Simulation summary

| Formula | Functional | Remark | Result |
|---|---|---|---|
| Fm-3m ThSe(100) on I4/mmm Pa(112) | r2SCAN+rVV10 | - | ideal work of separation 1.73 J m⁻²; minimum interfacial distance 2.80 Å; ΔΦ (ThSe relative to Pa) -0.745 eV |
| I41/amd Sn(100) on I4/mmm Sr2TiO4(001) | r2SCAN+rVV10 with HSE06 band edges | this method failed a lab check: a barrier's change between two metals on one substrate | n-SBH 0.335 eV; p-SBH 3.20 eV |
| cubic Ta(110)/tetragonal Ga2AsP(100) [zincblende (110)] | r2SCAN+rVV10 | - | minimum interfacial distance 2.51 Å; interface dipole 0.457 eV |
| Ta3Pb/a-HfO2 stack | r²SCAN | a learned potential made the glass | metal work function after separation from the dielectric 4.25 eV; unrelaxed W_sep 0.848 J m⁻² |